{"formula": "alpha-GeTe", "sg": "R3m", "xc": "OFR2", "calculated energy band gap [eV]": 0.45, "experiment": "optical gap = 0.5 eV"}
{"formula": "Mo2Nb2S5Se3", "sg": "P3m1, No. 156", "case": "under 3 GPa", "xc": "r2SCAN+D3(BJ)", "remark": "doubtful", "unit-cell parameter c [Å]": 23.19}
{"formula": "Bi2MgN", "sg": "P63/mmc, No. 194", "xc": "SevenNet-0 (machine-learned potential)", "formation energy [eV atom⁻¹]": 0.60}
{"formula": "GaCo2Fe", "sg": "P4/mmm, No. 123", "xc": "PBEsol+SOC", "density of states within about 0.2 eV of the Fermi energy [states/eV per atom]": 0.462, "max. atomic spin moment ms [Bohr magnetons]": 2.723, "magnitude of the largest atomic orbital magnetic moment [Bohr magnetons]": 0.057}
{"formula": "CoFe2Ge", "sg": "F-43m, No. 216", "case": "uniaxially strained by +2% along [001]", "xc": "PBEsol+DMFT", "max. long-lived d moment (PM state) [Bohr magnetons]": 2.447, "max. instantaneous d moment [Bohr magnetons]": 2.675}
{"formula": "In5CuPd4", "sg": "P3m1, No. 156", "case": "ε_biax = -1% in the (0001) plane", "xc": "DFT (LDA)", "density of states within about 0.2 eV of the Fermi energy [states/eV per atom]": 0.440}
{"formula": "CsAgS3", "sg": "C2/c", "case": "+2% biaxial strain in the (001) plane", "xc": "evGW0@r2SCAN", "calculated minimum direct energy gap [eV]": 3.547}
{"formula": "MgAgCu4Co2", "sg": "Pmm2, No. 25", "xc": "MACE-MPA-0 (machine-learned potential)", "remark": "without LO-TO splitting", "highest optical phonon frequency at Γ [1/cm]": 269}